Calculated properties

[r2SCAN] rhombohedral Ag₃GaBi₃S₈ [R3̄m], neutral Ga interstitial (Gaᵢ), 30-site supercell: maximum atomic displacement in the host lattice = 3.787 angstrom
[r2SCAN] orthorhombic Sr₃MgIn [Cmcm], (001) facet, 8.7 Å thick layer: specific surface energy = 0.52 J/m^2
[BEEF-vdW] monoclinic Sr₂MgZnBi₄ [C2], neutral Zn-on-Mg antisite (Zn_Mg), vs. pure elements, 32 atoms/cell (remark: doubtful: it includes the strain energy of another functional's geometry): E_f = 0.62 eV
[r2SCAN] monoclinic KCeSiS₄ [P2₁/m], N substitutional on S (N_S) (site 2 of 3), N doping level: 12.5%: total spin moment ms of the cell = 1 μ_B, maximum spin magnetic moment on a single atom = 0.888 μ_B